{"compound": "Ba8Sr7RuO2(O2)15", "space_group": "P1", "method": "r²SCAN", "remark": "the magnetic order is undecided", "net magnetic moment [μB/atom]": 0.04}
{"compound": "GaZr7N8", "space_group": "Fm-3m", "method": "r²SCAN", "net magnetic moment [μB/atom]": 0.00}
{"compound": "Sc5Sb4S", "space_group": "I4/m", "method": "r²SCAN", "net magnetic moment [μB/atom]": 0.00}
{"compound": "monoclinic Zn₁₆Mg₇PbS₂₄", "space_group": "Pm, No. 6", "method": "r²SCANh", "net magnetic moment [μB/atom]": 0.00}
{"compound": "rhombohedral GaNi₂Ba₂", "space_group": "R-3m, No. 166", "method": "optB86b-vdW", "net magnetic moment [μB/atom]": 0.00}
{"compound": "monoclinic Tl₃LiO₂", "space_group": "C2/m, No. 12", "method": "vdW-DF-cx", "net magnetic moment [μB/atom]": 0.00}
{"compound": "monoclinic TbAs₃S₆", "space_group": "P2₁/m, No. 11", "method": "r²SCAN+rVV10", "remark": "4f moments left out", "net magnetic moment [μB/atom]": 0.00}
{"compound": "tetragonal GaCdCuS₃", "space_group": "I-42d, No. 122", "method": "r²SCAN", "net magnetic moment [μB/atom]": 0.00}